[r²SCAN+U] orthorhombic Cu2Cr2O7 (space group Fdd2): conduction-band effective mass along c = 1.8 mₑ, me*[100] = 2.4 mₑ, effective mass of electrons along the crystallographic b axis = 9.4 mₑ
[r2SCAN meta-GGA] trigonal RbNaPtH6 (space group P312): electron eff. mass (ab plane) = 1.3 mₑ, conduction-band effective mass along c = 0.64 mₑ
[r²SCAN+U] orthorhombic NaBiNiO4 (space group Imma): effective mass of electrons along the crystallographic b axis = 0.46 mₑ, conduction-band effective mass along c = 0.53 mₑ, me*[100] = 0.65 mₑ
[r²SCAN+rVV10] orthorhombic C12H18AgN5O3S (space group Pmn2_1): me*[100] = 3.3 mₑ, conduction-band effective mass along c = 4.4 mₑ